## Mg2CdZnO4 (#123), oxygen-site chlorine (next to 2 Cd and 4 Mg), 1/16 substitution
r2SCAN results
a-axis length: 4.450 Å
c-axis length: 4.550 Å
average nearest-neighbor distance at the 6-coordinate dopant site: 2.445 Å
ΔV/V (per-atom volumes): 5.992 %

## Ti4GaAl3 (#47), titanium-site zirconium, 1/16 substitution
r2SCAN results
density of electronic states g(E) within roughly 0.4 eV on either side of the Fermi level: 0.747 states/eV per atom

## wurtzite ZnSe
HSE06+D3(BJ) results
computed band gap: 2.34 eV
expt.: band gap = 2.8 eV (wurtzite, 300 K, direct)

## In2Al8P5Sb5 (#8)
HSE06@PBE results
computed band gap: 1.11 eV

## YAlN2 (#166), (11-20) facet, 9.6-Å-thick slab
revTPSS results
electron affinity (EA): 1.77 eV

## Cu2AlGaO4 (#164), neutral vacancy on the aluminum sublattice, cell size N_atoms = 32
PBE results
average outward movement of the atoms coordinating the defect site: 0.167 Å
maximum host-atom displacement Δr_max: 0.171 Å

## GaAl4P3As2 (#160), (11-20) facet, 7.9-Å-thick slab
WC results
electron affinity (EA): 4.27 eV

## WTiO4 (#44), (100) facet, 4.0-Å-thick slab
PBEsol results
electron affinity (EA): 4.07 eV